Computed values

adlayer of cod on Si-terminated IrSi(011) (axes b < a < c), 1.57 nm² cell, cod: 1,5-cyclooctadiene by rev-vdW-DF2 (remark: not checked against measurements) => mean adsorption energy (per adsorbate, negative for favorable adsorption) at a surface density of 0.6 nm⁻² -1.87 eV, mean adsorption energy (per adsorbate, negative for favorable adsorption) at a surface density of 1.3 nm⁻² -1.87 eV, mean adsorption energy (per adsorbate, negative for favorable adsorption) at a surface density of 1.9 nm⁻² -1.81 eV, mean adsorption energy (per adsorbate, negative for favorable adsorption) at a surface density of 2.5 nm⁻² -1.76 eV, mean adsorption energy (per adsorbate, negative for favorable adsorption) at a surface density of 3.2 nm⁻² -1.34 eV, mean adsorption energy (per adsorbate, negative for favorable adsorption) at a surface density of 3.8 nm⁻² -1.05 eV
layered hexagonal (held flat) GaN with Mg on 25% of the cation sites and Zr on 25% of the cation sites, stress-free, one quasi-random Ga24Mg12Zr12N48 cell by r²SCAN+rVV10 (remark: the same calculation in HSE06 missed its lab check) => calculated band gap (counting any defect levels) 1.63 eV